* aluminum nitride AlN, molybdenum dopant on an aluminum site (Mo_Al), charge 0, spin 1/2, about Cs symmetry, nucleus: Mo with 5 N at 1.98 to 2.63 Å, part of the defect and with the most spin: PBEsol on HSE06 geometries (remark: the ground state is unsure) net spin on the atom (in its Voronoi cell) 0.732 electrons
* ZnF2(110) with an extra ZnF2 formula unit, reaction Zn(Me2amd)2* → Zn(Me2amd)2(g) (Me2amd = N,N'-dimethylacetamidinate) at the added Zn atom (originally bonded to 5 F), surface unit cell of 1.65 nm²: ωB97M-V//r²SCAN+rVV10 (remark: not checked against measurements) desorption energy of the etch product 3.30 eV
* m-HfO2, tantalum-nitrogen pair (Ta_Hf–N_O), O site, CN = 4 (Hf), d_avg = 2.20 Å, M = 0 μB (q = 0), 1 μB (q = -1): r²SCAN (remark: this method missed its lab check) transition level above valence band (0/-1) 4.30 eV, transition level below conduction band (0/-1) 0.28 eV
* Ge(100)-2×1 saturated with one SH and one H per dimer (SH groups aligned on one side of the row), band of the S-H stretch of weakly hydrogen-bonded SH bonded to Ge (mixed with the S-H stretch of SH bonded to Ge; one mode per cell) at the reacting site before the step S-H* + Hf(NMe2)4 → S-Hf(NMe2)3* + HNMe2, 1.3 nm² supercell: PBEsol (remark: not checked against measurements; rough, from few k-points) infrared intensity (per cell, summed over both in-plane directions) 240 km/mol
* rupture of the Si–Si bond in SiHF2-SiH3 (a cluster representing silicon) by hydrolysis in aqueous medium with H3PO4 as promoter, with 3 extra explicit water molecules and 1 M etchant, via an associative route other than the lowest route identified: LC-ωPBE-D3(BJ)/SMD//B3LYP-D4 (remark: this method missed its lab check) Gibbs energy barrier at 25 °C (largest rise from the reactants or any minimum reached first) 118.1 kJ/mol
* amorphous InGaZnO4 with 6.9 OH per nm², band of the symmetric Zn-O stretch of O bonded to Al and two Zn (mixed with the Zn-O stretch of OH bonded to two Zn; In-O stretch of OH bonded to Al and In; one mode per cell) at the reacting site after the step O-AlCl2* + H2O → O-AlCl(OH)* + HCl (earlier: AlCl3 monomer binds at O-H and loses Cl as HCl), 1.2 nm² cell: r²SCAN+rVV10 (remark: one small patch, and a learned potential made the glass; noisy force constants; the product may have lower forms; less sure, as it couples to atoms that were held) share of the named motion in the band 27 %
* amorphous ternary oxide containing indium and gallium in a mole ratio of 1 to 2, Ga atom (bonded to 4 O; 3.78 Å from the defect) at interstitial H (charge +1; as a hydroxyl; nearest metals Ga at 2.2 Å, Ga at 2.4 Å, Ga at 2.5 Å, In at 2.9 Å and Ga at 3.3 Å): HSE06 on r²SCAN geometries (remark: such values missed their lab check; a learned potential made the glass) quadrupole coupling C_Q of ⁷¹Ga -16.7 MHz
* second transition state in the aqueous cleavage of the Ge-Ge bond of GeH(GeH3)(OH)-GeH3 (a cluster model of germanium) by HF with H3O⁺, 3 further explicit waters, etchant at 1 mol/L, its parts already together, associative path; at this point: Ge-Ge breaks: ωB97M-V/SMD//B3LYP-D4 Ge-Ge Wiberg bond order (bond to the leaving group) 0.19, intrinsic atomic orbital charge on the central Ge 1.01 e, intrinsic atomic orbital charge on the leaving Ge -0.29 e
* pristine GaAs(110), N atom (bonded to 2 C and Sn; one of 2 alike) of intact adsorbed Sn(NMe2)4, 0.74 nm⁻² coverage: PBEsol ΔSCF on r²SCAN+rVV10 geometries (remark: not checked against measurements; partly dissociated, with a bond stretched by over 18%) core-level N 1s binding-energy shift (relative to N bonded to 2 C and Sn in gaseous Sn(NMe2)4) -0.89 eV
* a shorted capacitor of wurtzite Al0.67Sc0.33N (0001) between Mo(110) electrodes, 8 cation planes thick, ordered alloy with zigzag chains of the rarer cation, bcc Mo strained to fit the film, abrupt single-domain model, with W in place of the metal of the electrode's first plane at its top interface, polarized away from the top interface: r²SCAN+rVV10 (remark: not checked against measurements) out-of-plane electric field in the film (negative if it opposes the polarization) 2.4 MV/cm
* a Si dangling bond (backed by three Si) near the interface of HfO2 on Si(001), 0.7 Å into the Si from interface 2, the lower (001) face of Si against HfO2, total charge 0, reaction: Si-H + NH3 → Si-NH2 + H2: r²SCAN+rVV10 (remark: one path at one site in one model; an end point may not be fully relaxed; not checked against measurements) energy of the initial state relative to the neutral passivated site alone and NH3 in the gas -0.88 eV
* the reaction Mo((CH3)3CN)2(N(CH3)2)2(g) + 12 HCOOH(g) → Mo(s) + 2 CH3C(CH2)CH3(g) + 8 CO2(g) + 8 CO(g) + 13 H2(g) + 4 NH3(g): ωB97M-V with measured sublimation enthalpies (remark: this method missed its lab check) reaction enthalpy at 298 K 4.20 eV
* aqueous cleavage of the Si-N bond of Si(OSiH3)3-NHSiH3 (a cluster model of silicon oxynitride) by HO2⁻ (keeping its O-O bond), 3 additional explicit water molecules, 1 M etchant, associative mechanism: ωB97M-V/SMD//B3LYP-D4 (remark: this method missed its lab check) electronic energy of the first transition state relative to the separated reactants (Si-O forms) -47.5 kJ/mol, electronic energy of the first intermediate relative to the separated reactants (adduct) -83.0 kJ/mol, electronic energy of the second transition state relative to the separated reactants (H transfer) -39.5 kJ/mol, electronic energy of the second intermediate relative to the separated reactants (adduct) -49.0 kJ/mol, electronic energy of the third transition state relative to the separated reactants (Si-N breaks) -37.3 kJ/mol, electronic energy of the product complex relative to the separated reactants -105.0 kJ/mol
* calcium-doped monoclinic HfO2, S.G. P21/c, 3.12% cation-site doping, O-site vacancies 1.56% compensating and 3.12% uncompensated, zero stress, one Hf31CaO61 special quasirandom structure (SQS): r²SCAN+rVV10 effective coordination number of Ca 4.9, mean bond length of Ca 2.288 Å, effective coordination number of Hf 6.5, mean bond length of Hf 2.122 Å, effective coordination number of O 3.4, mean bond length of O 2.125 Å
* surface reaction AlH(CH3)2_ad → Al(CH3)2_ad + H_ad on Al-terminated Al3Ta(110) in the presence of 8.6 coadsorbed Cl per nm², 1.4 nm² surface supercell: rev-vdW-DF2 (remark: this method missed its lab check on clean surfaces' barriers; the layer has a lower arrangement that the search missed; the surface itself rearranges; counts from the reactant's rearranged layer; may include a further rebuilding of the surface; the barrier may be too low, as DFT didn't follow the whole path; it binds differently on the clean surface) energy of the transition state less that on the clean surface, both relative to the gas 0.16 eV
* NbAl3 intermetallic [#139], Zr solute, rich limits from the elemental reference phases or the onset of spontaneous vacancy formation, neglecting secondary compound phases: optB86b-vdW on r²SCAN geometries (remark: the same calculation in r2SCAN missed its lab check) equilibrium activation energy of diffusion by Al vacancies, from its most stable site (Nb-rich) 3.08 eV, equilibrium activation energy of diffusion by Al vacancies, from its most stable site (Al-rich) 5.88 eV
* InN(0001)-(2×2) with N_ad atoms on an otherwise H-covered surface, reaction C2H5* + H* → C2H6(g) (recombinative desorption) at an adatom and the nearest rest atom (N-C2H5 and In-H), surface cell area 1.30 nm²: HSE06-D3(BJ)//r²SCAN+rVV10 (remark: r2SCAN+rVV10 missed its lab check on barriers) activation barrier 4.19 eV, reverse barrier (from the adsorbed products) 2.60 eV
* α-quartz SiO2(10-10) with 7.6 vicinal silanols per nm², after adsorbing 3.1 HF per nm², surface unit cell of 1.31 nm²: rev-vdW-DF2//r²SCAN+rVV10 shift of the vacuum level from the unmodified surface (against the potential deep in the slab) -0.33 eV
* 1T-HfS2 [#164], strontium dopant on a hafnium site (Sr_Hf): HSE06 transition level above valence band (+2/0) 0.60 eV, transition level below conduction band (+2/0) 1.27 eV, transition level above valence band (0/-2) 0.84 eV, transition level below conduction band (0/-2) 1.03 eV
* V_O near the a-Al2O3/bixbyite-In2O3(001) interface, a-Al2O3 side, 0.0 Å from interface 2, local coordination 2 Al + 2 In: r²SCAN (remark: one site in one model; the defect moves or rebonds away from this site; a nearby site is lower; a lower state of another sort isn't counted; includes a wider rearrangement of the stack; not converged with the cell's size; a lower structure may be missing; the same calculation in HSE06 missed its lab check) effective correlation energy U (charge +1) -0.68 eV
* the reaction Al(N(CH3)2)2* + NiCl2* → Al(N(CH3)2)2Cl* + NiCl* on Al-terminated NiAl(100): r²SCAN+rVV10//rev-vdW-DF2 (remark: the same calculation in rev-vdW-DF2 missed its lab check; the saddle is only one stage's, and another may be higher; DFT didn't follow the whole path) activation barrier from the separately adsorbed reactants 0.70 eV
* [Ag(C2O4)(OH)]²⁻ anion in water, linear, singlet, ligand bound by 1 carboxyl O; ligand, in any protonation state: oxalate: ωB97M-V/SMD//B3LYP-D4 with no outer waters HOMO energy -8.994 eV, LUMO energy (may be a diffuse state) 0.834 eV, continuum solvation energy -815.4 kJ/mol, dipole moment (about the center of mass) 13.63 D
* silicon-rich hydrogenated amorphous silicon nitride (SiN:H) with 13% H (modelled as Si52N56H16), one He atom, at one cell's bottleneck, in a ring of 5 Si and 5 N atoms, centred 1.08 Å from the nearest atom of the undisturbed glass, closest contact He to H 1.72 Å: PBE0-D3(BJ) on r²SCAN+rVV10 geometries (remark: not checked against measurements; the glass is a bond-switching model) barrier to permeation (highest point of the easiest path through the glass, relative to the free gas) 1.62 eV, barrier to diffusion (highest point of the easiest path through the glass, relative to the lowest site) 1.63 eV
* amorphous ternary oxide containing indium and zinc in a mole ratio of 1 to 1, O atom (bonded to 4 In; 3.08 Å from the defect) at an O vacancy (charge +2; the missing O was bonded to 4 In; nearest metals In at 2.3 Å, In at 2.5 Å, In at 2.7 Å, In at 2.8 Å and Zn at 3.1 Å): r²SCAN (remark: not checked against measurements; a learned potential made the glass; includes a lasting rearrangement of the glass; without the cell's charged background, about 0.2 eV higher per unit of positive charge; with the core hole its sign may differ) initial-state O 1s binding-energy shift (relative to its element's mean in the defect-free film) 0.29 eV, initial-state O 1s binding-energy shift (relative to the same atom without the defect) 0.16 eV
* clean Ta(110) single-crystal surface, ordered monolayer of the phosphonic acid C7H9O3P (R-PO(OH)2 → RPO3H* + ½ H2, R = benzyl), Γ = 5.21 molecules nm⁻², 2/cell: rev-vdW-DF2 (remark: this kind of calculation missed its lab check; such changes were mostly too negative) change in work function on coating -2.54 eV
* Si0.5Ge0.5(100), with OH on each dimer's Si and H on its Ge, on alternate sides of the row, recoil ejection of H from the surface, kick along the outward normal to the H atom, which has 1 H-Ge bond to the surface and lies 0.64 Å below the highest atom, 1.22 nm² cell at 0 K, one trajectory after a recoil of 3.315 eV: r²SCAN molecular dynamics rise of the H (at 2.26 fs) 0.53 Å, rise of the H (at 5.22 fs) 1.05 Å, rise of the H (at 9.55 fs) 1.56 Å, rise of the H (at 15.58 fs) 2.05 Å
* the gas-phase dissociative ionization e⁻ + CoMe(CO)3 → CoMe(CO)2 + CO⁺ + 2 e⁻: CCSD(T)//ωB97X-D3(BJ) (remark: not checked against measurements; some of this molecule's thresholds have a large triples correction; a ground state's spin is unsure) thermochemical threshold energy at 0 K 15.62 eV
* amorphous InGaZnO4 with an amorphous SiO2 overlayer, O atom (bonded to 1 Ga at 1.82 Å and 2 Zn at 2.00 to 2.05 Å; 2.6 Å from the defect's centre; 6.8 Å into the amorphous InGaZnO4 from the interface) at W on Ga's site with added H (charge +3; spin moment 1 μB; 6.8 Å into the amorphous InGaZnO4 from the interface) in a stack: r²SCAN ΔSCF on HSE06 geometries (remark: atoms' shifts narrowly missed their lab check; one small model of the interface; the mean of any spin-split line; includes a wider rearrangement of the stack; an unsure alignment) core-level O 1s binding-energy shift (relative to the same atom without the defect) 0.70 eV
* GaF3(01-12) with an extra GaF3 formula unit, reaction Ga* + F* + HI(g) → GaI* + HF(g) at the added Ga atom (originally bonded to 6 F), surface unit cell of 2.01 nm²: rev-vdW-DF2//r²SCAN+rVV10 (remark: not checked against measurements) reaction energy of the ligand's uptake -0.55 eV
* excess Re atom in non-crystalline Cu50Ta50, initial guess: largest voids, structure relaxed, mean across sites: PBEsol on r²SCAN geometries (remark: not checked against measurements; a learned potential made the glass) solution energy (against bulk Re) 0.77 eV
* wurtzite ZnO [P63mc], Na on Zn's site next to S on O's site, charge +3, C1 but nearly Cs symmetry, local vibrational mode: the 6th highest of 6 found about its light atoms, mostly of atoms other than the defect's S, in a phonon gap: r²SCAN (remark: its lab check passed, but had no case like this; further local modes may be missing) harmonic wavenumber 307 cm-1, harmonic wavenumber (³⁴S in place of ³²S at the defect's S) 306 cm-1
* Hf_Ga-doped α-Ga2O3 (R-3c) at 3.12% Ga-site occupancy (1.3×10^21 cm^-3), periodically repeated neutral dopants, lattice constants fixed at the undoped r2SCAN values, no SOC: TASK on r²SCAN geometries (remark: the same calculation in HSE06 missed its lab check) Fermi level above the valence band edge 5.846 eV, optical effective mass of the electrons 0.458 m_e, unscreened plasma energy 1.97 eV